We ran r²SCAN+D3(BJ) on Hg2Te2Se3S [Cm] and found that its shortest distance from Se to its first shell of neighbours is 2.516 Å and its longest distance from Se to its first shell of neighbours is 2.808 Å.
When GeK$_3$Se$_3$ [C2/m, monoclinic] is calculated with DFT-r2SCAN, the shortest distance from Se to its first shell of neighbours is 2.363 Å and the longest distance from Se to its first shell of neighbours is 2.374 Å.
When Ta2Se3 [P21/m] is calculated with DFT-r2SCAN, the shortest distance from Se to its first shell of neighbours is 2.514 Å and the longest distance from Se to its first shell of neighbours is 3.073 Å.
We ran r²SCAN+D3(BJ) on Mo$_3$SSe$_4$Te [Cm, monoclinic] and found that its shortest distance from Se to its first shell of neighbours is 2.513 Å and its longest distance from Se to its first shell of neighbours is 2.540 Å.
We ran r²SCAN+D3(BJ) on HfSnPt2Se8 [P2/m] and found that its shortest distance from Se to its first shell of neighbours is 2.516 Å and its longest distance from Se to its first shell of neighbours is 2.694 Å.